Computed values

When Mg₆In₂Ga (Immm, #71) is calculated with MS-PBEl (remark: doubtful: it includes the strain energy of another functional's geometry), the ΔE_mix vs. I4/mmm Mg₈Ga and I4/mmm In₈Ga is -97.62 meV atom⁻¹.
We ran r2SCAN meta-GGA on Mg₄In₄Ga (Cm, #8) (remark: doubtful: the cell and its end members may not have kept one structure) and found that its ΔE_mix vs. I4/mmm Mg₈Ga and I4/mmm In₈Ga is -78.02 meV atom⁻¹.